Task: estimate the HSE06 with spin–orbit coupling result for Cd0.0625Mg0.9375S/GaAs on GaAs(110).
Answer: VBO (Cd0.0625Mg0.9375S relative to GaAs) -2.52 eV, calculated band gap of Cd0.0625Mg0.9375S 4.26 eV and calculated band gap of GaAs 1.30 eV